First-principles data

PBEsol predicts that C incorporated on the B sublattice adjacent to Mg incorporated on the B sublattice in h-boron nitride (P6<sub>3</sub>/mmc) (in the 0 charge state, C1 point group, lattice fixed at experiment) has a shortest C–N bond length at the defect of 1.307 angstrom.